At the ωB97M-V/SMD//B3LYP-D4 with 12 explicit outer waters level, the equilibrium in water between reactants [MoO₂(HPO₄)(OH)(H₂O)₂]⁻ + H₃PO₄ and products [MoO₂(H₂PO₄)₂(OH)(H₂O)]⁻ + H₂O (ligand, in any protonation state: phosphate) (remark: not checked against measurements, and ωB97M-V/SMD's mean absolute error on binding constants is 1.8 log units) shows a log_10 K (25 °C) of 0.0 and a standard reaction Gibbs energy at 25 °C of -0.2 kJ mol⁻¹.
According to ωB97M-V/C-PCM//B3LYP-D4 with no outer waters, the reaction of [Ti(OH)₄(H₂O)₂] with C₂H₂O₄ in water to give [Ti(C₂O₄)(OH)₂(H₂O)₂] and 2 H₂O (ligand, in any protonation state: oxalate) (remark: not checked against measurements, and ωB97M-V/SMD's mean absolute error on binding constants is 8.1 log units) has a log_10 K (25 °C) of 12.5.